Task: estimate the r²SCAN+rVV10//rev-vdW-DF2 result for the reaction CH2CHCO* + O* → CHCHCO* + OH* on Ru(0001) (remark: the same calculation in rev-vdW-DF2 missed its lab check).
Answer: activation barrier from reactants adsorbed at infinite separation 1.61 eV

Q: What does r²SCAN+rVV10//rev-vdW-DF2 give for the reaction Rh(EtCp)(CO)2* + H* → Rh(CO)2* + EtCpH* on Rh(111) (EtCpH: 1-ethylcyclopentadiene) (remark: the same calculation in rev-vdW-DF2 missed its lab check; the path may rise further; only an estimate, as no saddle converged; the slab's lower magnetic state isn't used)?
A: The activation barrier from reactants adsorbed at infinite separation is 1.13 eV.

Q: What does RPBE//rev-vdW-DF2 give for acac(ads) + CH3OH(ads) → Hacac(ads) + CH3O(ads) on Mo(111) (Hacac: acetylacetone (enol), acac: acetylacetonate) (remark: the saddle has no imaginary mode on a rigid slab)?
A: The activation barrier from reactants adsorbed at infinite separation is 0.22 eV.

Q: What does rev-vdW-DF2 give for the reaction of adsorbed Al(CH3) with adsorbed H to form adsorbed Al and adsorbed CH4 on Al-terminated RuAl(100) (remark: this method missed its lab check; a lower minimum lies just before the saddle)?
A: The activation barrier from reactants adsorbed at infinite separation is 1.43 eV.

Task: estimate the r²SCAN+rVV10//rev-vdW-DF2 result for the reaction SiI* + H* → HI* + Si* on Si-terminated tetragonal MoSi2(112) precovered with 7.3 Si per nm² (surface cell area 1.24 nm²) (remark: the same calculation in rev-vdW-DF2 missed its lab check on clean surfaces' barriers; the surface itself rearranges; the layer rearranges into a lower form than its reference; an adsorbed state may be short-lived; the search may have missed a lower arrangement of the layer; only an estimate, as no saddle converged).
Answer: activation barrier from reactants adsorbed at infinite separation 2.41 eV

Task: estimate the optB88-vdW//rev-vdW-DF2 result for acac(ads) + HCOOH(ads) → Hacac(ads) + HCOO(ads) on Ir(211) (Hacac: acetylacetone (enol), acac: acetylacetonate) (remark: the same calculation in rev-vdW-DF2 missed its lab check; the saddle is mainly another motion than the bond's breaking).
Answer: activation barrier from reactants adsorbed at infinite separation 0.31 eV

Q: What does rev-vdW-DF2 give for the reaction CH2C(O)CHC(CH2)O* + O* → CH2C(O)CHC(CH)O* + OH* on Co(0001) (remark: this method missed its lab check)?
A: The activation barrier from reactants adsorbed at infinite separation is 1.56 eV.

Q: What does r²SCAN+rVV10//rev-vdW-DF2 give for the reaction Si3H8* + Cl* → SiH3SiH2SiH2* + HCl* on Si-terminated C54-TiSi2(111) precovered with 10.3 Cl per nm² (surface cell area 1.36 nm²) (remark: the same calculation in rev-vdW-DF2 missed its lab check on clean surfaces' barriers; the surface itself rearranges; the layer rearranges into a lower form than its reference; an adsorbed state may be short-lived; it may split as it lands; the layer has a lower arrangement that the search missed; the barrier may be too high, as the path starts above the reactants' lowest state; may include a further rebuilding of the surface)?
A: The activation barrier from reactants adsorbed at infinite separation is 3.38 eV.

Q: What does r²SCAN+rVV10//rev-vdW-DF2 give for the reaction W(N(CH3)2)* + H* → W* + HN(CH3)2* on Si-terminated tetragonal WSi2(112) (remark: the same calculation in rev-vdW-DF2 missed its lab check; only an estimate, as no saddle converged)?
A: The activation barrier from reactants adsorbed at infinite separation is 1.98 eV.

Q: What does RPBE//rev-vdW-DF2 give for the surface reaction NH3* + F* ⟶ NH2* + HF* on the Al/Ni-terminated NiAl(110) slab?
A: The activation barrier from reactants adsorbed at infinite separation is 1.49 eV.

Task: estimate the optB88-vdW//rev-vdW-DF2 result for the reaction Al(CH3CH(CH2)CH3)* + H* → Al* + CH3CH(CH3)CH3* on Al-terminated θ-CuAl2(001) (remark: the same calculation in rev-vdW-DF2 missed its lab check; a lower minimum lies just before the saddle).
Answer: activation barrier from reactants adsorbed at infinite separation 1.33 eV

Q: What does optB88-vdW//rev-vdW-DF2 give for the reaction Al(CH3)2Cl* + ScCl3* → Al(CH3)2Cl2* + ScCl2* on Al/Sc-terminated Al3Sc(111) (remark: the same calculation in rev-vdW-DF2 missed its lab check; only an estimate, as no saddle converged)?
A: The activation barrier from reactants adsorbed at infinite separation is 1.06 eV.

Task: estimate the optB88-vdW//rev-vdW-DF2 result for the hydrogenation of iPr-amd by H2O2 to HiPr-amd and OOH on copper (111) (all species adsorbed) (HiPr-amd: N,N'-diisopropylacetamidine, iPr-amd: N,N'-diisopropylacetamidinate) (remark: the same calculation in rev-vdW-DF2 missed its lab check).
Answer: activation barrier from reactants adsorbed at infinite separation 0.08 eV

Task: estimate the r²SCAN+rVV10//rev-vdW-DF2 result for the surface reaction CoH(PF3)4* + H* ⟶ Co(PF3)4* + H2* on the Al/Co-terminated CoAl(110) slab (remark: the same calculation in rev-vdW-DF2 missed its lab check; only an estimate, as no saddle converged; the slab's lower magnetic state isn't used).
Answer: activation barrier from reactants adsorbed at infinite separation 0.74 eV

Q: What does r²SCAN+rVV10//rev-vdW-DF2 give for the Al(C2H5)3Cl + Ti(CH3)Cl2 → Al(C2H5)2Cl + Ti(C2H5)(CH3)Cl2 reaction with all species adsorbed on Al-terminated Al3Ti(110) (remark: the same calculation in rev-vdW-DF2 missed its lab check; may include the slab's own magnetism; the saddle is only one stage's, and another may be higher; the barrier may be too low, as DFT didn't follow the whole path; DFT didn't follow the whole path)?
A: The activation barrier from reactants adsorbed at infinite separation is 0.52 eV.

Q: What does RPBE//rev-vdW-DF2 give for the reaction TiNCl* + H* → TiN* + HCl* on N/Ti-terminated TiN(100) (remark: freeing the products takes more than this barrier; a lower minimum lies just before the saddle; only an estimate, as no saddle converged; a reactant or product has no intact minimum)?
A: The activation barrier from reactants adsorbed at infinite separation is 2.12 eV.